Calculated properties

When InGa3Te3S (space group P3m1) is calculated with r2SCAN+D3(BJ), the average electron effective mass is 0.30 m0.